| formula | symmetry | system | method | remark | mean electron mass [m_e] |
|---|---|---|---|---|---|
| AlSiO3 | P-31m | +1% uniaxial strain along [1-100] | SCAN | doubtful | 2.52 |
| C32H26P2O4 | P-1 | - | r2SCAN+D3(BJ) | - | 2.23 |
| BaPd2S4 | P2_1/m | +1.6% biaxial strain in the (001) plane, other dimensions held | r²SCAN | - | 0.95 |
| NiAs-type BeSe | - | at 8 GPa | r²SCAN | - | 0.39 |
| Na2BePbP2 | P3m1 | - | GGA-PBEsol | doubtful: the gap is so narrow that the bands may be inverted | 0.40 |
| Sc2SSe2 | R3m | - | vdW-DF2 | - | 0.97 |
| B2NP | Pmma | - | r2SCAN+D3(BJ) | - | 0.24 |
| AlB2N3 | C2/m | at 1 GPa | rev-vdW-DF2 | - | 0.62 |
| CdSiP2 | I-42d | -0.8% uniaxial strain along [110] | HSE06 | - | 0.33 |
| As2S3 | Pnma | - | rev-vdW-DF2 | - | 0.36 |
| CHF3 | P63 | at 8 GPa | LDA | doubtful | 4.35 |
| Be2Si2BiAs3 | C2 | - | r²SCAN | - | 0.29 |
| Ag2MgI4 | Cmmm | - | GGA-PBEsol | - | 0.26 |
| LiLa2TaO6 | P2_1/c | at 3 GPa | HSE06 | - | 1.02 |
| C13H10N4O5 | C2 | at 1 GPa | HISS | doubtful | 2.75 |
| Ba2YLuAu2Te6 | C2/m | - | HISS+SOC | - | 0.63 |
| CsFeF6 | R-3m | - | HSE06 | - | 2.49 |
| SrSnS2 | Amm2 | - | TASK | - | 0.19 |
| Pb2Cd2SSe3 | Cm | - | GLLB-SC | doubtful | 0.22 |
| C3H6N8 | P-1 | at 1 GPa | LDA | doubtful | 4.39 |
| S | Cmcm | at 6 GPa | HSE06+D3 | - | 0.44 |
| HgN4H8Cl2 | C2/m | - | GGA-PBEsol | - | 1.18 |
| AlGaNb2O8 | Cm | - | r²SCAN | doubtful | 1.47 |
| SnBr2 | Pnma | +1.5% uniaxial strain along [001] | rSCAN | - | 0.62 |